{"formula": "Ca5P8", "sg": "C2/m", "case": "(001) plane strained biaxially by +2%", "xc": "DSH", "computed Eg^dir [eV]": 2.087}
{"formula": "Zn2CdTe3", "sg": "Cmc2_1", "xc": "hybrid DFT (HSE06)", "density ρ [g/cm^3]": 5.591, "average nearest-neighbor distance [Å]": 2.692, "lattice constant a [Å]": 13.30, "b [Å]": 7.683, "lattice constant c [Å]": 7.276, "mean Te-site bond distance (CN = 4) [Å]": 2.723}
{"formula": "C12H8N2Te4", "sg": "P-1", "xc": "DFT (LDA)", "density of states within about 0.4 eV of the Fermi energy [states/eV per atom]": 0.096}
{"formula": "MgCdC2N4", "sg": "R-3m", "xc": "DFT (r2SCAN)", "bulk elastic modulus [GPa]": 102}
{"formula": "PbSrPBr", "sg": "R3m", "xc": "N12", "Debye temperature from elastic constants [K]": 160.6}
{"formula": "HfSTe", "sg": "Aem2", "xc": "rev-vdW-DF2", "computed band gap Eg [eV]": 0.00}
{"formula": "HfZr3Co4Pt4In4", "sg": "P-43m", "case": "↑↑ spin arrangement", "xc": "WC", "net magnetization [μB/atom]": 0.33}
{"formula": "VW3", "sg": "Immm", "case": "(010) plane strained biaxially by -2.4%", "xc": "DFT (PBEsol)", "density of states within about 0.2 eV of the Fermi energy [states/eV per atom]": 0.410, "average Fermi velocity [10⁵ m/s]": 7.259, "E_strain [meV/atom]": 27.94, "mean biaxial stress (tension positive) [GPa]": -12.88}
{"formula": "Ca2Ni3P", "sg": "R-3m", "xc": "PET-OMat-S (machine-learned potential)", "formation energy [eV per atom]": -0.43}
{"formula": "C16H4Cl4N4", "sg": "P-1", "case": "(001) plane strained biaxially by +1%", "xc": "rVV10", "E_strain [meV/atom]": 0.137, "mean biaxial stress (tension positive) [GPa]": 0.187}
{"formula": "HfV5Cr2", "sg": "I4/mmm", "xc": "SevenNet-l3i5 (machine-learned potential)", "bulk elastic modulus [GPa]": 177}
{"formula": "Sb2B2P3As", "sg": "P3m1", "case": "using the Al2B2P3As cell parameters", "xc": "DFT (r2SCAN)", "average nearest-neighbor distance [Å]": 2.140, "mean Sb-site bond distance (CN = 4) [Å]": 2.518}
{"formula": "LaTiNO2", "sg": "I2_12_12_1", "case": "(001) plane strained biaxially by +1%", "xc": "DFT (PBEsol)", "volume [Å3/atom]": 12.2}
{"formula": "MnCu3Te2Se2", "sg": "Cmm2", "xc": "DFT (r2SCAN)", "volume [Å3/atom]": 23.3}
{"formula": "tetragonal LaVO4", "sg": "I41/amd", "case": "+0.75% biaxial strain in the (001) plane", "xc": "DFT (r2SCAN)", "E_strain [meV/atom]": 0.833, "mean biaxial stress (tension positive) [GPa]": 1.411}
{"formula": "AgBC4As4", "sg": "P-43m", "xc": "r²SCAN+D4", "formation energy [eV per atom]": 1.27}
{"formula": "In2Ga2Sb3As", "sg": "R3m", "xc": "hybrid DFT (HSE06)", "remark": "doubtful: it includes the strain energy of another functional's geometry", "formation energy [eV per atom]": -0.21}
{"formula": "HfTi2SiC4", "sg": "P3m1", "xc": "AM05", "computed Eg^dir [eV]": 0.960}
{"formula": "C6FCl2N3O6", "sg": "C2", "case": "P = 1.5 GPa", "xc": "r²SCAN+D3(BJ)-ATM", "remark": "doubtful", "direction-averaged hole mass mh (harmonic mean) [m_0]": 3.946}
{"formula": "Ir4HgGa3", "sg": "P4/mmm", "case": "using the Ir4ZnGa3 cell parameters", "xc": "DFT (r2SCAN)", "density of states within about 0.2 eV of the Fermi energy [states/eV per atom]": 0.191}
{"formula": "ErZrCo2", "sg": "P4/mmm", "xc": "hybrid DFT (HSE06)", "density of states within about 0.2 eV of the Fermi energy [states/eV per atom]": 0.353, "spin polarisation in the vicinity of the Fermi level [%]": 36.43, "maximum atom-resolved spin moment [Bohr magnetons]": 2.756}
{"formula": "NiAl2", "sg": "Fm-3m", "case": "using the NiSi2 cell parameters", "xc": "DFT (PBEsol)", "average nearest-neighbor distance [Å]": 2.338, "mean Al-site bond distance (CN = 4) [Å]": 2.338}
{"formula": "Pd2CuSn", "sg": "P4/mmm", "case": "P = 2 GPa", "xc": "hybrid DFT (HSE06)", "volume [Å3/atom]": 15.2}
{"formula": "C10H8Br2Cl2Bi2Pt", "sg": "P-1", "xc": "HSE06+D3(BJ)", "computed Eg^dir [eV]": 0.773}